First-principles data

TaW3S5Se3 (Pm), V_S⁰ (site 5 of 5), 24-atom cell, from the pure elements
functional: r2SCAN+D3(BJ)
formation energy: 3.17 eV